Simulation summary

α-cristobalite SiO2(101) with 4.9 single silanols per nm², band of the N-C stretch of CH3 bonded to N (one mode per cell) at the reacting site after the step O-HfCl3* + MeNH2 → O-HfCl2(NHMe)* + HCl (earlier: HfCl4 binds at O-H and loses Cl as HCl), 1.6 nm² cell by r2SCAN+rVV10 (remark: such values missed their lab check in r2SCAN+rVV10; the product may have lower forms) → harmonic wavenumber 1084 cm-1